rev-vdW-DF2//r2SCAN+rVV10 predicts that Cl2 on OH/H-terminated Si(100)-(2×1), one of each per dimer, with the OH groups all on one side of the dimer row (coverage 0.85 per nm², reacted: split into 2 × Cl (on Si), 1 Cl-Cl bond opened) (remark: not checked against measurements; other products may be lower) has an adsorption energy of the reacted state relative to the gas-phase molecule (negative if exothermic) of -3.50 eV.